Calculated properties

dhcp Al, neutral V(Al) defect (site 2 of 2), 48-atom cell, from the pure elements; LAK (remark: doubtful: it includes the strain energy of another functional's geometry); formation energy 0.8 eV
Nb₂CAs MAX phase, neutral V(As) defect, 32-atom cell, from the pure elements; r2SCAN+rVV10; formation energy 2.6 eV
ordered Sn₀.₂₅Ge₀.₆₂₅Si₀.₁₂₅ (R3m), neutral Ge(Sn) defect (next to 4 Ge), 32-atom cell, from the pure elements; DFT (PBEsol); formation energy -0.1 eV
TiHf₂N₃ (C2/m), neutral Hf(Ti) defect, 36-atom cell, from the pure elements; PET-MAD-S 1.6 (machine-learned potential); formation energy 0.1 eV
ordered Hf₀.₆Zr₀.₄N (R3̄m), neutral V(N) defect (next to 6 Hf), 30-atom cell, from the pure elements; r2SCAN meta-GGA (remark: doubtful: it includes the strain energy of another functional's geometry); formation energy 3.8 eV
Ta₂HfC₃ (P3̄m1), neutral V(C) defect (next to 6 Ta), 24-atom cell, from the pure elements; MACE-MPA-0 (machine-learned potential); formation energy 0.8 eV
InSc₂YN₄ (R3m), neutral V(N) defect (next to 3 Sc and 3 Y), 32-atom cell, from the pure elements; r2SCAN meta-GGA; formation energy 4.4 eV
MoWB (P3m1), neutral Bᵢ defect, 27-atom cell, from the pure elements; DFT (PBEsol); formation energy 0.0 eV
hexagonal GaS, neutral Liᵢ defect, 32-atom cell, Ga-rich; r2SCAN+D3(BJ) (remark: doubtful: it includes the strain energy of another functional's geometry); formation energy -0.3 eV
MoPBr, neutral V(P) defect in a sheet, 36-atom cell, from the pure elements; r2SCAN meta-GGA; formation energy 2.0 eV
Al₉Nb₃Ti₄ (P4/mmm), neutral Al(Ti) defect (site 2 of 3), 32-atom cell, from the pure elements; MS2 (remark: doubtful: it includes the strain energy of another functional's geometry); formation energy 0.1 eV
Ti₂ZrPb₃O₉ (Pm), neutral V(Pb) defect (8-fold site), 30-atom cell, from the pure elements; vdW-DF-cx; formation energy 4.6 eV